Calculated properties

## amorphous oxide of In and Ga in the atomic ratio 1:5, O atom (bonded to 3 Ga; 3.57 Å from the defect) at an O vacancy (charge +2; the missing O was bonded to 3 Ga; nearest metals Ga at 1.4 Å, Ga at 2.2 Å, Ga at 2.4 Å, Ga at 3.4 Å and Ga at 3.5 Å)
HSE06 on r2SCAN geometries results
remark: such values missed their lab check; a learned potential made the glass; the structure isn't a minimum in HSE06; includes a lasting rearrangement of the glass
¹⁷O NMR quadrupolar coupling parameter C_Q: 6.07 MHz

## (0001) face of α-quartz SiO2, 9.7 geminal silanols per nm², modified by replacing OH with Cl (9.7 per nm²), recoil ejection of OSiCl3 from the surface, OSiCl3 with 1 O-Si bond to the surface given 21.11 eV of translational energy straight out along the normal, its O starting 2.95 Å under the highest atom, single run in a 1.44 nm² cell at 0 K
r2SCAN molecular dynamics results
potential energy gain after 9.9 fs: 1.43 eV
potential energy gain after 20.25 fs: 3.17 eV
potential energy gain after 32.58 fs: 5.54 eV
potential energy gain after 45.79 fs: 7.61 eV
potential energy gain after 63.01 fs: 10.34 eV
potential energy gain after 82.93 fs: 12.91 eV